DFT results

r²SCAN ΔSCF on r²SCAN+rVV10 geometries gives a surface Zn atom (bonded to 3 O, and to F of the adsorbate; 1.4 Å below the adsorbate-free surface's top heavy atom; one of 2 alike) beside reacted NF3 (split into NO (with O from the slab, on O) and 3 × F (on Zn)) on hydroxylated wurtzite ZnO(0001), with 5.6 bridging OH per nm² (coverage 0.92 per nm²) (remark: its lab check passed, but had no case like this; the slab has an unscreened polarization field; the slab's own field lowers the top's lines by roughly 0.2 eV against the substrate's; its calibration, in a metal, may not carry over; other products may be lower) a Zn 2p3/2 binding energy (referenced to the vacuum level of the adsorbate-free surface, calibrated to one measured line) of 1024.42 eV.